MoO3 (Pna2_1, #33) | r2SCAN+U | density: 4.33 g/cm^3 | energy above the lowest-energy combination of other phases: 7 meV/atom [measured: MoO3 (molybdite, orthorhombic, Pnma): density 4.692 g/cm³ (294 K)]
Be4MgSe5 (Cmc2_1, #36) | r2SCAN+rVV10 | density: 4.06 g/cm^3 | energy above the lowest-energy combination of other phases: 41 meV/atom | atomisation energy per atom: 4.10 eV/atom
Ge3P4 (Pnma, #62), (100) surface | r2SCAN meta-GGA (remark: may be polar) | γ_surf: 0.34 J/m²
Be2Te3Zn (Imm2, #44), temperature: 300 | r2SCAN meta-GGA | κL along c at 300 K (r2SCAN-BTE): 19.64 W/(m K)
NaCu5V2S8 (P-42m) | r2SCAN meta-GGA | calculated band gap: 1.16 eV
TiTeS (P3m1) | r2SCAN+rVV10 | density: 4.90 g/cm^3 | energy above the lowest-energy combination of other phases: 15 meV/atom | atomisation energy per atom: 4.69 eV/atom | DOS at the Fermi level: 0.33 per eV per atom
Cs2MgPbTe4 (Fddd, #70) | r2SCAN+rVV10 | volume per atom: 44.1 A^3/atom
AlCuHgTe4Zn (I-4, #82), bands: hse06, direction: fastest, kelvin: 300, field: 100, length: 50 | ensemble Monte Carlo (on r2SCAN's valleys corrected by HSE06) | peak electron drift velocity: 1.26 10⁷ cm/s | field required for 90% of maximum electron velocity: 7.3 kV/cm | electric field at peak electron drift velocity: 9.8 kV/cm | electron drift velocity reduction from E_peak to 2E_peak: 33 % | electron drift velocity under an applied field of 100 kV/cm: 0.50 10⁷ cm/s | average carrier energy for electrons under a 100 kV/cm applied field: 0.537 eV
Mg5Hg2Ga (I4/mcm), (112) surface | r2SCAN meta-GGA | E_vac − EF: 3.84 eV
Ba2La2MgTi3O12 (R-3), (11-26) surface | r2SCAN meta-GGA | IP: 5.67 eV
Cd2SSe2Zn (Cmc2_1, #36) | HSEsol, of the electrons alone, at long wavelengths | birefringence Δn: 0.017 | refractive index: 2.413
Co3HfMn2Sb3 (Imm2, #44), double counting: fixed, bands: r2scan, kelvin: 600, wavelength: 5000 | r2SCAN+DMFT at 600 K with no U on the anions and a fixed double counting, paramagnetic, from the conductivity under 0.5 eV | effective plasma frequency ωp from the DMFT optical spectral weight below 0.5 eV: 2.50 eV
Fe2P2Th (P3_221, #154) | r2SCAN meta-GGA | calculated band gap: 0.05 eV
AsMg3Sb (P3m1, #156) | r2SCAN+rVV10 | net spin moment: 0.00 μB per atom
O9P2Sb2Tl2 (C2/c, #15) | r2SCAN meta-GGA | formation enthalpy: -1.81 eV/atom
K3Mg2NaO8Si2 (Pca2_1, #29) | r2SCAN+rVV10 | volume per atom: 13.9 A^3/atom